First-principles data

crystal  symmetry  method  result  observed
orthorhombic SrCaPt2Sn4  Amm2  DFT (r2SCAN)  interband contribution to ε2 at 3 eV 14; interband contribution to ε2 at 5 eV 6.5  -
Ti4SnC2As  P-6m2  DFT (r2SCAN)  λ at the reflectance dip 450 nm; reflectance at the dip 43 %  -
Zn3Fe3(AsO4)4  P21/c  hybrid DFT (HSE06)  max abs(m) in Fe atomic spheres 3.44 μB  -
orthorhombic Sc3Sn7  Cmmm  DFT (r2SCAN)  lightness in the CIE L*a*b* color space 84; colour parameter a* 1; b* 0.00; CIELAB chroma C* 1  -
orthorhombic PbCuCmSe3  Cmcm  r2SCAN+rVV10 shifted to the HSE06 gap  zero-frequency electronic refractive index 3.12; ε_inf 9.73; RI at 589 nm 3.66; long-wavelength birefringence 0.201; birefringence at a wavelength of 589 nm 0.343; energy at which direct absorption first reaches 1 per micrometre 2.20 eV  -
orthorhombic BiSb2Se4  Cmcm  r2SCAN+rVV10  calculated bandgap energy 0.00 eV  -
tetragonal MgHf2Sn  P4/mmm  DFT (r2SCAN)  atomic volume 21.1 Å3/atom  -
trigonal Ag2HPO4 (silver hydrogen phosphate)  P3112  r2SCAN shifted to the HSE06 gap  ordinary refractive index at 589 nm 1.87; c-axis refractive index at 589 nm 1.86  Ag2HPO4 (phase not stated): refractive index = 1.8036 (at 589 nm, in the basal plane, 298 K), refractive index = 1.7983 (single crystal, at 589 nm, along c, hexagonal, relative to air)
orthorhombic (SF3)(BF4) (trifluorosulfonium tetrafluoroborate)  Pnma  r2SCAN+rVV10  EFG Vzz (B) -0.179 ×10²¹ V/m²; quadrupole asymmetry parameter for boron 0.28; B quadrupolar coupling magnitude 0.176 MHz; highest NQR transition frequency for B 0.089 MHz; EFG Vzz (S) -22.7 ×10²¹ V/m²; quadrupole asymmetry parameter for sulfur 0.01  -
rhombohedral Li2LaNpO6  R-3  DFT (r2SCAN)  closest Li–O contact distance 1.97 Å; closest Np–O contact distance 2.01 Å; closest La–O contact distance 2.43 Å  -
CaCoSi4O10  Ccce  r2SCAN+U  effective electron mass in the c direction 2.2 m_e; electron effective mass along a 2.6 m_e; electron effective mass along the b axis 4.3 m_e  -
CaLaBi  I4/mmm  r2SCAN+rVV10  closest Ca–Bi contact distance 3.33 Å; closest La–Bi contact distance 3.34 Å  -
CoTi4Te8  C2/m  r2SCAN+rVV10  resistivity–mean free path product along the worst axis 72.2 ×10⁻¹⁶ Ω m²; spin polarization of the current -2 %  -
tetragonal Mg30CoCrO32  P4/mmm  r2SCAN+U  effective electron mass in the c direction 17 m_e  -
tetragonal HfZn2Sn  P4/mmm  DFT (r2SCAN)  interband contribution to ε2 at 3 eV 20; interband contribution to ε2 at 5 eV 11  -
La3Ti4O12  Pnma  r2SCAN+U  b-axis hole effective mass 0.42 m_e; mh* along c 16 m_e; mh* along a 45 m_e  -